First-principles data

dissociative electron attachment to gas-phase BiO producing Bi⁻ and O / ωB97M-V//ωB97X-D3(BJ) (remark: not checked against measurements) / thermochemical threshold energy at 0 K: 2.38 eV
H-covered Si0.5Ge0.5(100)-(2×1) in which both atoms of every dimer carry one H each, reaction Si-H* + PH3 → Si-PH2* + H2, 1.22 nm² supercell / r2SCAN+rVV10 (remark: not checked against measurements; one random arrangement of the alloy) / reaction energy (from the separated reactants to the adsorbed products): -0.31 eV / reaction energy (from the separated reactants to the separated products): -0.28 eV / desorption energy of the gaseous product: 0.03 eV
polar orthorhombic (Pca21) HfO2 with Y on 6.25% of the cation sites and compensating vacancies on 1.56% of the O sites, with the dopants filling adjacent cation planes in turn, normal to the polar phase's b axis, stress-free, Hf30Y2O63 cell, lowest unconstrained path found for polarization reversal in 32 formula units / HSE06 on r2SCAN+rVV10 geometries / computed band gap (at the transition state): 5.55 eV
wurtzite ZnO with gallium substituted on 8.33% of cation sites and a compensating cation-vacancy concentration of 4.17% of cation sites, 0 GPa, Zn42Ga4O48 quasirandom supercell, single configuration / r2SCAN+rVV10 / mean Born effective charge of Zn (perpendicular to c): 2.08 e / mean Born effective charge of Zn (along c): 2.12 e / mean Born effective charge of Ga (perpendicular to c): 2.72 e / mean Born effective charge of Ga (along c): 2.88 e / mean Born effective charge of O (perpendicular to c): -2.05 e / mean Born effective charge of O (along c): -2.09 e